HSE gives Au_Al in AlN a highest stable charge of 1 e and a lowest stable charge of -2 e.
DD-RSH-CAM gives In_Ta in ferroelectric LiTaO3 (space group R3c, #161) a highest stable charge of 4 e and a lowest stable charge of -2 e.